Computed values

monoclinic FrBaNbS4 (P21/m) by r2SCAN+rVV10 -> mean Bader charge (Fr) 0.85 e, mean Bader charge (Ba) 1.51 e, mean Bader charge (Nb) 1.89 e, mean Bader charge (S) -1.06 e
cubic TiNiIrZn (F-43m), recoil-free γ-ray resonance absorption by iridium-193 by DFT (r2SCAN) -> isomer shift against Ir metal (Ir) 1.18 mm/s, quadrupole splitting (Ir) 0.00 mm/s
rhombohedral Cs4Ce3NdS8 (R-3m) by r2SCAN+rVV10 shifted to the HSE06 gap (remark: 4f levels left out) -> onset of direct absorption at 1 per μm 2.90 eV, calculated onset above band gap 0.11 eV, onset of direct absorption at 10 per μm 5.21 eV, direct absorption at 589 nm 0.00 per μm, efficiency of an ideal solar cell 0.5 μm thick by direct absorption 5.0 %
orthorhombic KCrS3 (Immm) by r2SCAN+SOC -> valence spin splitting 0.00 meV, valence spin splitting coefficient α 0.00 eV Å, conduction spin splitting 0.00 meV, conduction spin splitting coefficient α 0.00 eV Å